DFT results

Within PBEsol + Kubo-Greenwood, randomly placed Re atoms on Al sites in Al6Re (space group Cmcm) (6.1 per 100 lattice sites, or 7% of the Al sites, atoms at rest, averaged over directions) (remark: not checked against measurements; the perfect host distorts too; many defects may have changed form on relaxing) is found to have a residual (zero-temperature) resistivity of 257 μΩ-cm and a residual resistivity per unit defect concentration of 42 μΩ cm per % of sites.
Within PBEsol + Kubo-Greenwood, boron atoms inserted at random interstitial positions in Ta (space group Im-3m) (c = 3.0/100 per lattice site, no phonons, direction-averaged) (remark: not checked against measurements) is found to have a residual (zero-temperature) resistivity of 17.0 μΩ-cm and a residual resistivity per unit defect concentration of 5.7 μΩ cm per % of sites.
Random substitution of nitrogen by hydrogen in ZrN (space group Fm-3m) (mean over directions with stationary atoms, defect-to-lattice-site ratio 12.0:100, or 24% of the nitrogen positions) was studied in PBEsol + Kubo-Greenwood (remark: not checked against measurements), where its residual (zero-temperature) resistivity equals 149 μΩ-cm and its residual resistivity per unit defect concentration equals 12 μΩ cm per % of sites.
Within r²SCAN + Kubo-Greenwood on PBEsol geometries, randomly placed interstitial O atoms in W (space group Im-3m) (6.0 per 100 lattice sites, atoms at rest, averaged over directions) (remark: not checked against measurements; spin-orbit coupling, which is left out, would probably raise it) is found to have a residual (zero-temperature) resistivity of 54.2 μΩ-cm and a residual resistivity per unit defect concentration of 9.0 μΩ cm per % of sites.
Vacancies created by randomly removing Lu atoms in LuSi (space group Cmcm) (mean over directions with stationary atoms, defect-to-lattice-site ratio 6.2:100, or 12% of the lutetium positions) was studied in PBEsol + Kubo-Greenwood (remark: not checked against measurements), where its residual (zero-temperature) resistivity equals 128 μΩ-cm and its residual resistivity per unit defect concentration equals 20 μΩ cm per % of sites.
Hydrogen atoms inserted at random interstitial positions in MoSi2 (space group I4/mmm) (c = 5.8/100 per lattice site, no phonons, direction-averaged) was studied in LDA + Kubo-Greenwood on PBEsol geometries (remark: not checked against measurements; the extrapolation to zero broadening is over 20% unsure; may be somewhat high, as the method gives the perfect crystal a resistivity too; the host has few or slow carriers, so it may be off severalfold), where its residual (zero-temperature) resistivity equals 11.3 μΩ-cm and its residual resistivity per unit defect concentration equals 1.9 μΩ cm per % of sites.
Within r²SCAN + Kubo-Greenwood on PBEsol geometries, random substitution of aluminum by zirconium in Al3Zr (space group I4/mmm) (D0_23 structure, 12.0 defects per 100 lattice sites, i.e. 16% of the Al sublattice, static lattice, orientationally averaged) (remark: not checked against measurements) is found to have a residual (zero-temperature) resistivity of 166 μΩ-cm and a residual resistivity per unit defect concentration of 14 μΩ cm per % of sites.
Chemical (antisite) disorder in Pd2Al3 (space group P-3m1) (S_LRO = 0.75, versus 1 for the ordered crystal and 0 for random site occupancy, static ions, orientational average) was studied in PBEsol + Kubo-Greenwood (remark: not checked against measurements), where its residual (zero-temperature) resistivity equals 63.6 μΩ-cm.
Within r²SCAN + Kubo-Greenwood on PBEsol geometries, randomly placed Si vacancies in Cr3Si (space group Pm-3n) (6.2 per 100 lattice sites, or 25% of the Si sites, atoms at rest, averaged over directions) (remark: not checked against measurements; the extrapolation to zero broadening is over 20% unsure) is found to have a residual (zero-temperature) resistivity of 50.7 μΩ-cm and a residual resistivity per unit defect concentration of 8.1 μΩ cm per % of sites.
Within r²SCAN + Kubo-Greenwood on PBEsol geometries, vacancies created by randomly removing W atoms in WC (space group P-6m2) (mean over directions with stationary atoms, defect-to-lattice-site ratio 2.9:100, or 6% of the tungsten positions) (remark: not checked against measurements) is found to have a residual (zero-temperature) resistivity of 220 μΩ-cm and a residual resistivity per unit defect concentration of 75 μΩ cm per % of sites.
Carbon atoms inserted at random interstitial positions in CuAl2 (space group I4/mcm) (c = 11.9/100 per lattice site, no phonons, direction-averaged) was studied in PBEsol + Kubo-Greenwood (remark: not checked against measurements), where its residual (zero-temperature) resistivity equals 104 μΩ-cm and its residual resistivity per unit defect concentration equals 8.7 μΩ cm per % of sites.
Co20Al80 (amorphous) (simulated melt quench, clamped nuclei) was studied in LDA + Kubo-Greenwood on PBEsol geometries (remark: the same calculation in r2SCAN missed its lab check on glasses; a learned potential made the glass), where its residual electrical resistivity ρ_res equals 127 μΩ-cm.